DFT results

revTPSS gives the (11-20) surface of Al2AsSb in R3m (14.6 Å film) (remark: doubtful: it includes the strain energy of another functional's geometry) a surface energy of 0.57 J/m².